Calculated properties

Formula & Symmetry & Case & Functional & Remark & Result \\
\hline
amorphous InGaZnO_x (In/Ga/Zn molar ratio 3/1/2) & - & In atom (bonded to 6 O; 3.43 Å from the defect) at interstitial H (charge -1; as H on metal; nearest metals Zn at 1.7 Å, In at 1.9 Å, Ga at 2.4 Å, Zn at 3.2 Å and In at 3.3 Å) & LAK on r2SCAN geometries & such values missed their lab check, which had only other elements; a learned potential made the glass; usually not the lowest form at this charge & quadrupole coupling C_Q of ¹¹⁵In 171 MHz \\
SiH$_3$N(CH$_3$)$_2$ + NH$_2$ → SiH$_2$N(CH$_3$)$_2$ + NH$_3$ (abstraction, gas phase) & - & - & transition-state theory with Eckart tunneling on PW6B95-D3(BJ)//ωB97X-D3(BJ) & - & log10 of the rate constant in cm³ molecule⁻¹ s⁻¹ (100 °C, high-pressure limit) -13.5; log10 of the rate constant in cm³ molecule⁻¹ s⁻¹ (200 °C, high-pressure limit) -13.4; log10 of the rate constant in cm³ molecule⁻¹ s⁻¹ (300 °C, high-pressure limit) -13.3; log10 of the rate constant in cm³ molecule⁻¹ s⁻¹ (400 °C, high-pressure limit) -13.2 \\
gas-phase dissociative ionization e⁻ + CoCl2(NCMe) → CoCl2⁺ + MeCN + 2 e⁻ & - & NCMe: acetonitrile & PBE0-D3(BJ)//ωB97X-D3(BJ) & not checked against measurements & thermochemical threshold energy at 0 K 11.30 eV \\
CHC(C)O adsorbed on Ru(10-15) & - & - & rev-vdW-DF2 & - & net Bader charge on the adsorbate -1.25 e; work function change on adsorption (one adsorbate per 1.35 nm²) 0.10 eV; highest harmonic wavenumber of the adsorbate 2898 cm-1 \\
Au (gold) & Fm-3m, no. 225 & free-standing wire, 0.48 nm across and running along [110],, temperature 300 K, axial current flow, 3 atoms in the 1D unit cell & RPBE on rescaled r2SCAN geometries & not checked against measurements & ballistic conductance 3.00 G₀; ballistic conductance per cross-sectional area 1.24 ×10¹⁵ S/m²; ratio to the bulk's ballistic conductance per area 1.42; ratio to the bulk's conductivity (at the same constant relaxation time) 1.16 \\
an adlayer of acac on Cu(111) & - & 0.9 nm² cell, acac: acetylacetonate & rev-vdW-DF2 & not checked against measurements & mean formation energy per adsorbate (1.1 per nm², against CH4(g), H2O(g) and H2(g)) 5.02 eV; mean formation energy per adsorbate (2.2 per nm², against CH4(g), H2O(g) and H2(g)) 4.93 eV; mean formation energy per adsorbate (3.3 per nm², against CH4(g), H2O(g) and H2(g)) 5.03 eV; mean formation energy per adsorbate (4.4 per nm², against CH4(g), H2O(g) and H2(g)) 5.29 eV; mean formation energy per adsorbate (5.5 per nm², against CH4(g), H2O(g) and H2(g)) 5.81 eV \\
the gas-phase ion-pair formation e⁻ + HfF4(NH3) → HfF4⁻ + NH3⁺ + e⁻ & - & - & r2SCAN-D4//ωB97X-D3(BJ) & not checked against measurements & thermochemical threshold energy at 0 K 10.51 eV \\
loss of a C atom from COH* to the Al-terminated Al$_3$Ti(110) surface, leaving OH* + C* & - & - & r2SCAN+rVV10//rev-vdW-DF2 & the same calculation in rev-vdW-DF2 missed its lab check & activation barrier from the adsorbed reactant 0.37 eV \\